First-principles data

formula; system; functional; remark; ETS − E(DB⁰) − E(H2, gas) [eV]
a Si dangling bond (backed by two Si and one Ge) near the interface of HfO2/SiO2 on Si0.5Ge0.5(001) strained to Si; 0.6 Å into the Si0.5Ge0.5 from interface 4, the lower (001) face of Si0.5Ge0.5 against SiO2, total charge 0, reaction: Si• + H2 → Si-H + H; LC-ωPBE; "one path at one site in one model; the released atom ends up bonded, not free; more than one step, with one saddle converged; the same calculation in HSE06 missed its lab check"; 1.33